| compound | symmetry | case | theory | result |
|---|---|---|---|---|
| triclinic Na8Sr3MgNi4F24 | P1, No. 1 | - | r²SCAN | binding energy averaged over all Na atoms in the crystal 5.52 eV per atom; volume expansion on Na insertion, relative to the empty host 15.7 %; average potential vs. Na metal for complete Na removal 5.52 V; energy above competing phases after complete Na removal 194 meV atom⁻¹; E_hull after complete Na extraction 194 meV atom⁻¹ |
| rhombohedral NaMn2AsO6 | R3, No. 146 | element: Na | r²SCAN | binding energy averaged over all Na atoms in the crystal 3.02 eV per atom; average potential vs. Na metal for complete Na removal 3.02 V; volume expansion on Na insertion, relative to the empty host 11.8 %; energy above competing phases after complete Na removal 78 meV atom⁻¹; average deinsertion voltage Vav (100% of Na removed) 3.02 V |
| orthorhombic NaMnO2 | - | element: Na | r²SCAN | binding energy averaged over all Na atoms in the crystal 2.80 eV per atom; average potential vs. Na metal for complete Na removal 2.80 V; volume expansion on Na insertion, relative to the empty host 35.1 %; energy above competing phases after complete Na removal 175 meV atom⁻¹; average deinsertion voltage Vav (100% of Na removed) 2.80 V |
| triclinic Na2Mn(SO4)F2 | P-1, No. 2 | element: Na | r²SCAN | binding energy averaged over all Na atoms in the crystal 4.03 eV per atom; average potential vs. Na metal for complete Na removal 4.03 V; volume expansion on Na insertion, relative to the empty host 22.9 %; energy above competing phases after complete Na removal 35 meV atom⁻¹; theoretical specific energy as a cathode material for sodium batteries 918 Wh/kg |
| monoclinic NaYNiRuO6 | Pc, No. 7 | element: Na | r²SCAN+U | binding energy averaged over all Na atoms in the crystal 4.33 eV per atom; average potential vs. Na metal for complete Na removal 4.33 V; volume expansion on Na insertion, relative to the empty host 3.8 %; energy above competing phases after complete Na removal 168 meV atom⁻¹; maximum strain on full Na extraction 2.3 % |
| Na2Mn2As2O7(AsO4) | C2 | element: Na | r²SCAN+U | binding energy averaged over all Na atoms in the crystal 4.34 eV per atom; average potential vs. Na metal for complete Na removal 4.34 V; volume expansion on Na insertion, relative to the empty host 9.3 %; energy above competing phases after complete Na removal 155 meV atom⁻¹; average deinsertion voltage Vav (100% of Na removed) 4.34 V |
| monoclinic NaTi2VO6 | C2/m, No. 12 | element: Na | r²SCAN+U | binding energy averaged over all Na atoms in the crystal 2.51 eV per atom; average potential vs. Na metal for complete Na removal 2.51 V; volume expansion on Na insertion, relative to the empty host 3.8 %; energy above competing phases after complete Na removal 56 meV atom⁻¹; maximum strain on full Na extraction 2.1 % |
| orthorhombic NaTiF4 | Pbcn, No. 60 | - | r²SCAN | binding energy averaged over all Na atoms in the crystal 2.96 eV per atom; volume expansion on Na insertion, relative to the empty host 26.1 %; average potential vs. Na metal for complete Na removal 2.96 V; energy above competing phases after complete Na removal 47 meV atom⁻¹; E_hull after complete Na extraction 47 meV atom⁻¹ |
| tetragonal Na2CoP2O7 | - | element: Na | r²SCAN | binding energy averaged over all Na atoms in the crystal 4.95 eV per atom; average potential vs. Na metal for complete Na removal 4.95 V; volume expansion on Na insertion, relative to the empty host -4.3 %; energy above competing phases after complete Na removal 226 meV atom⁻¹; theoretical specific energy as a cathode material for sodium batteries 951 Wh/kg |